Q: What does r²SCAN+DMFT at 600 K with U = 7.5 eV and a fixed double counting, paramagnetic, with an assumed rate for phonons give for Cr2 Cs1 Se4 (P2/m) (u: 7.5, double counting: fixed, bands: r2scan, kelvin: 600) (remark: sensitive to the assumed scattering)?
A: The paramagnetic DMFT Seebeck coefficient at 600 K is -30.1 uV/K.

Task: estimate the r²SCAN+DMFT at 600 K with a fixed double counting, paramagnetic, with an assumed rate for phonons result for Co5 Fe1 Ga4 (R-3m) (double counting: fixed, bands: r2scan, kelvin: 600) (remark: sensitive to the assumed scattering).
Answer: paramagnetic DMFT Seebeck coefficient at 600 K -32 uV/K